First-principles data

We ran r²SCAN+rVV10 on CdIn$_{2}$Se$_{4}$ (cadmium indium selenide) [P$\bar{4}$2m] (T = 300 K) and found that its κ$_{ph}$ ∥ a is 4.8 W/m-K, its b-axis lattice thermal conductivity is 4.8 W/m-K and its κ$_{L}$,c is 3.2 W/m-K.
We ran r²SCAN+rVV10 on InCuSrSe$_{3}$ [P2$_{1}$/m] (T = 300 K) and found that its lattice thermal conductivity is 1.5 W/m-K, its κ$_{lat}$ without phonon-isotope scattering is 1.5 W/m-K, its κ$_{L}$ at 100 nm grain size is 1.1 W/m-K, its phonon thermal diffusivity is 0.89 mm²/s, its volumetric specific heat at constant volume is 1.66 MJ/(m³ K) and its heat-capacity-weighted anharmonic linewidth (% of frequency) is 4.3.
When AgGeSbO$_{5}$ [C2/c] (T = 300 K) is calculated with r²SCAN, the lattice thermal conductivity is 2.9 W/m-K, the κ$_{lat}$ without phonon-isotope scattering is 2.9 W/m-K, the κ$_{L}$ at 100 nm grain size is 2.4 W/m-K, the phonon thermal diffusivity is 1.2 mm²/s, the volumetric specific heat at constant volume is 2.46 MJ/(m³ K) and the heat-capacity-weighted anharmonic linewidth (% of frequency) is 3.3.
We ran r²SCAN+U on Mg(VO)2(PO4)2 [C2/m] (at 300 K) and found that its κ$_{ph}$ ∥ a is 6.0 W/m-K, its b-axis lattice thermal conductivity is 10 W/m-K and its κ$_{L}$,c is 8.4 W/m-K.
We ran r²SCAN on Mg(HSeO$_{3}$)$_{2}$ (magnesium hydrogen selenite) [P2$_{1}$/c] (T = 300 K) and found that its lattice thermal conductivity is 3.1 W/m-K, its κ$_{lat}$ without phonon-isotope scattering is 3.1 W/m-K, its κ$_{L}$ at 100 nm grain size is 2.4 W/m-K, its phonon thermal diffusivity is 1.4 mm²/s, its volumetric specific heat at constant volume is 2.21 MJ/(m³ K) and its heat-capacity-weighted anharmonic linewidth (% of frequency) is 3.2.
When BeMgO$_{2}$ [Pna2$_{1}$] (T = 600 K) is calculated with r²SCAN, the κ$_{ph}$ ∥ a is 9.6 W/m-K, the b-axis lattice thermal conductivity is 11 W/m-K and the κ$_{L}$,c is 12 W/m-K.
When Mg2ZnSeS2 [Cmc21] (at 600 K) is calculated with r²SCAN, the κ$_{ph}$ ∥ a is 4.8 W/m-K, the b-axis lattice thermal conductivity is 5.0 W/m-K and the κ$_{L}$,c is 6.0 W/m-K.
We ran r²SCAN on monoclinic neodymium niobate (T = 600 K) and found that its lattice thermal conductivity is 2.1 W/m-K, its κ$_{lat}$ without phonon-isotope scattering is 2.1 W/m-K, its κ$_{L}$ at 100 nm grain size is 1.9 W/m-K, its phonon thermal diffusivity is 0.73 mm²/s, its volumetric specific heat at constant volume is 2.86 MJ/(m³ K) and its heat-capacity-weighted anharmonic linewidth (% of frequency) is 6.0.
When V$_{2}$TiO$_{6}$ [Cm] (T = 600 K) is calculated with r²SCAN+U, the κ$_{ph}$ ∥ a is 3.5 W/m-K, the b-axis lattice thermal conductivity is 5.4 W/m-K and the κ$_{L}$,c is 4.9 W/m-K.
When Cr$_{3}$KS$_{5}$ [C2/m] (T = 300 K) is calculated with r²SCAN, the lattice thermal conductivity is 5.9 W/m-K, the κ$_{lat}$ without phonon-isotope scattering is 6.0 W/m-K, the κ$_{L}$ at 100 nm grain size is 4.2 W/m-K, the phonon thermal diffusivity is 3.1 mm²/s, the volumetric specific heat at constant volume is 1.92 MJ/(m³ K) and the heat-capacity-weighted anharmonic linewidth (% of frequency) is 0.84.
We ran r²SCAN on DyRbO$_{2}$ [R$\bar{3}$m] (T = 600 K) and found that its lattice thermal conductivity is 3.5 W/m-K, its κ$_{lat}$ without phonon-isotope scattering is 3.6 W/m-K, its κ$_{L}$ at 100 nm grain size is 3.0 W/m-K, its phonon thermal diffusivity is 1.5 mm²/s, its volumetric specific heat at constant volume is 2.35 MJ/(m³ K) and its heat-capacity-weighted anharmonic linewidth (% of frequency) is 4.4.
When SnMnCs$_{2}$Te$_{4}$ [Fddd] (T = 300 K) is calculated with r²SCAN+rVV10, the lattice thermal conductivity is 0.46 W/m-K, the κ$_{lat}$ without phonon-isotope scattering is 0.47 W/m-K, the κ$_{L}$ at 100 nm grain size is 0.40 W/m-K, the phonon thermal diffusivity is 0.47 mm²/s, the volumetric specific heat at constant volume is 0.99 MJ/(m³ K) and the heat-capacity-weighted anharmonic linewidth (% of frequency) is 3.4.
We ran r²SCAN on Gd$_{5}$La$_{3}$O$_{12}$ [I2$_{1}$2$_{1}$2$_{1}$] (T = 300 K) and found that its lattice thermal conductivity is 6.6 W/m-K, its κ$_{lat}$ without phonon-isotope scattering is 6.6 W/m-K, its κ$_{L}$ at 100 nm grain size is 3.6 W/m-K, its phonon thermal diffusivity is 3.1 mm²/s, its volumetric specific heat at constant volume is 2.11 MJ/(m³ K) and its heat-capacity-weighted anharmonic linewidth (% of frequency) is 2.0.
We ran r²SCAN+U on Y2CoTiO6 [P21/c] (at 600 K) and found that its lattice thermal conductivity is 2.6 W/m-K, its κ$_{lat}$ without phonon-isotope scattering is 2.6 W/m-K, its κ$_{L}$ at 100 nm grain size is 2.3 W/m-K, its phonon thermal diffusivity is 0.78 mm²/s, its volumetric specific heat at constant volume is 3.40 MJ/(m³ K) and its heat-capacity-weighted anharmonic linewidth (% of frequency) is 5.7.
When vacancy-ordered double perovskite cesium tellurium chloride (T = 300 K) is calculated with r²SCAN+rVV10, the lattice thermal conductivity is 0.53 W/m-K, the κ$_{lat}$ without phonon-isotope scattering is 0.54 W/m-K, the κ$_{L}$ at 100 nm grain size is 0.48 W/m-K, the phonon thermal diffusivity is 0.41 mm²/s, the volumetric specific heat at constant volume is 1.29 MJ/(m³ K) and the heat-capacity-weighted anharmonic linewidth (% of frequency) is 7.4.
We ran r²SCAN on CuBSeS [Cc] (T = 600 K) and found that its lattice thermal conductivity is 3.7 W/m-K, its κ$_{lat}$ without phonon-isotope scattering is 3.8 W/m-K, its κ$_{L}$ at 100 nm grain size is 2.3 W/m-K, its phonon thermal diffusivity is 1.5 mm²/s, its volumetric specific heat at constant volume is 2.54 MJ/(m³ K) and its heat-capacity-weighted anharmonic linewidth (% of frequency) is 3.6.